Computed values

According to MS-PBEl, Ga3NAs2 (I-4m2) (+1.5% biaxial strain in the (001) plane) has a volume per atom of 19.1 Å^3/atom. At the DFT-HSE06 level, tetragonal Ca₂CdNSb (#123) (remark: without LO-TO splitting) shows a highest phonon wavenumber at q = 0 (without LO–TO splitting) of 466 1/cm.